{"formula": "gaseous TeOF4⁺", "case": "doublet, cation of: tetrafluorooxotellurium", "xc": "ωB97X-D3(BJ)", "largest F-Te-O angle [degrees]": 125}